Simulation summary

orthorhombic CaMg in Cmmm, no. 65 / HSE12s (remark: doubtful: it includes the strain energy of another functional's geometry) / energy of mixing from Mg and Ca in the P63/mmc structure: -69.53 meV/atom